Calculated properties

With r2SCAN+rVV10, we obtain for Ag2BaS2(0001) on YTaO4(010) a work per unit area to separate the interface into two free surfaces of 0.493 J m⁻², a minimum interfacial distance of 2.41 Å and a dipole-induced potential shift at the interface of 0.342 eV.

With r2SCAN+rVV10, we obtain for AlF3(10-14) on K2PtCl6(110) a work per unit area to separate the interface into two free surfaces of 0.588 J m⁻², a minimum interfacial distance of 2.43 Å and a dipole-induced potential shift at the interface of 1.82 eV.

With r2SCAN+rVV10, we obtain for Fm-3m MgS(100) on P63/mmc MoTe2(0001) a work per unit area to separate the interface into two free surfaces of 0.302 J m⁻², a minimum interfacial distance of 3.54 Å and a dipole-induced potential shift at the interface of 0.0465 eV.

With r2SCAN+rVV10, we obtain for PbTi3O7(001) on BAs(111)A, coincidence cell 2 a work per unit area to separate the interface into two free surfaces of 1.44 J m⁻², a minimum interfacial distance of 1.37 Å and a dipole-induced potential shift at the interface of -0.512 eV.